r2SCAN meta-GGA gives the (001) surface of YAu3Ga2 in C2/m (12.7 Å film) a work function of 3.9 eV. r2SCAN meta-GGA gives the (100) surface of MgZn4Se4Te in Imm2 (8.2 Å film) an ionization potential (IP) of 5.7 eV. N12 gives Pb_Al in CuZn2AlS4 in No. 121 (1 in 5) a total spin magnetic moment of the cell of 0.926 Bohr magnetons and a max. atomic spin moment m_s of 0.104 Bohr magnetons. DFT (PBEsol) predicts that Ce_Y in 2H-YCuO2 in No. 194 (1 in 8) has a unit-cell edge length a of 3.542 Å, a length of lattice vector c of 11.24 Å, a mean dopant-site bond length (CN = 6) of 2.341 Å and a change in cell volume per atom of 1.430 %. HSE06 hybrid DFT gives neutral V_N in BaCeN2 in No. 194 (32-atom cell) (remark: doubtful: the moment doesn't fit the electron count, so bands are partly filled on this k-mesh) a calculated largest energy gap near the Fermi level of 0.634 eV, a calculated electronic gap between occupied and empty levels of 0.000 eV, a total spin magnetic moment of the cell of 0.500 Bohr magnetons and a max. atomic spin moment m_s of 0.061 Bohr magnetons. DFT (PBEsol) predicts that Ag_Pt in FrPtF6 in No. 166 (1 in 4) has an energy of substitution of 3.0 eV. DFT (PBEsol) gives Ir7Ni in No. 225 a density of states within about 0.4 eV of the Fermi energy of 1.121 states/eV per atom, a spin polarization near the Fermi level of 0.37 % and a max. atomic spin moment m_s of 0.887 Bohr magnetons. PET-OMat-S+D3(BJ) (machine-learned potential) gives SrScAgSe3 in Cmcm a bulk elastic modulus of 54 GPa. DFT-LDA predicts that Ni3Sn2 in No. 166 (remark: doubtful: it includes the strain energy of another functional's geometry) has a formation energy per atom of -0.2 eV atom⁻¹. In the lab, Ni3Sn2 (phase not stated) shows a formation enthalpy of -157 kJ/mol (298 K). r2SCAN meta-GGA gives substitutional vanadium on the Ta site in TaW2Mo3 in No. 123 (1 in 4) a density of states within about 0.4 eV of the Fermi energy of 0.469 states/eV per atom. optPBE-vdW gives ScCo4Al in No. 216 a total spin magnetic moment of the cell of 13.7 Bohr magnetons and a max. atomic spin moment m_s of 0.950 Bohr magnetons. r2SCAN meta-GGA predicts that the (110) surface plane of Y5Ag in No. 123 (7.5 Å film) has a density of states within about 0.2 eV of the Fermi energy of 1.776 states/eV per atom. WC gives γ2-Mn5Al8 in No. 160 (remark: doubtful: it includes the strain energy of another functional's geometry) a formation energy per atom of -0.1 eV atom⁻¹. In experiments on it, the formation enthalpy is -40.8 kcal/mol (298 K). DFT (PBEsol) predicts that Ca substituting for Ba in BaMgSnAs2 in Cc (1 in 6) has an energy of substitution of 0.6 eV. r2SCAN meta-GGA gives neutral H_i in K2NbRuO6 in No. 225 (40-atom cell) a density of states within about 0.4 eV of the Fermi energy of 0.474 states/eV per atom. r2SCAN meta-GGA predicts that the (100) surface plane of Ca6ZnAl in No. 139 (10.5 Å film) has a density of states within about 0.2 eV of the Fermi energy of 0.715 states/eV per atom.